## low-density amorphous InGaZnO4 (5.24 g/cm³), O atom (neighbours Ga at 1.80 Å (which has 4 O), Zn at 1.91 Å (2 O), In at 2.12 Å (5 O); 3.22 Å from the defect) at an O vacancy (charge 0; the missing O was bonded to 2 In, 1 Ga and 1 Zn; nearest metals Ga at 1.6 Å, Zn at 1.7 Å, In at 2.5 Å, In at 3.2 Å and Ga at 3.8 Å)
HSE06 ΔSCF on r2SCAN geometries results
remark: not checked against measurements; a learned potential made the glass
core-level O 1s binding-energy shift (relative to its element's mean in the defect-free film): -0.81 eV